Simulation summary

orthorhombic Y$_{3}$Cu$_{5}$ [Cmcm, orthorhombic] by r2SCAN -> density 6.35 g/cm³, energy above the convex hull of competing phases 13 meV/atom, atomisation energy per atom 4.21 eV per atom, D(E$_{F}$) 0.56 per eV per atom
tetragonal ScHfSi [P4/nmm, tetragonal] by r2SCAN -> bulk modulus K 103 GPa
monoclinic SmRhO$_{3}$(10$\bar{1}$) [P2$_{1}$/m, monoclinic], against: water by r2SCAN+rVV10 (remark: 4f levels left out) -> depth of the valence band maximum below the vacuum level in semilocal DFT 3.06 eV, electron affinity E$_{ea}$ calculated with a semilocal XC functional 2.02 eV
monoclinic Al$_{4}$Si$_{2}$C$_{5}$ [P2$_{1}$/c, monoclinic] by HSEsol -> volume 11 Å³/atom
trigonal RbB$_{5}$C$_{7}$N$_{4}$ [P3m1, trigonal], neutral N vacancy by r2SCAN -> change in net magnetic moment per vacancy 1 μB
hexagonal Ti$_{4}$S$_{5}$ [P6$_{3}$/mmc, hexagonal] by r2SCAN+rVV10 -> formation enthalpy -1.6 eV per atom
Ta3Ru [P4/nmm] by r2SCAN -> volume 17 Å³/atom
hexagonal LiBaAs [P6$_{3}$/mmc, hexagonal] by r2SCAN -> modulus of rigidity 29 GPa, E 70 GPa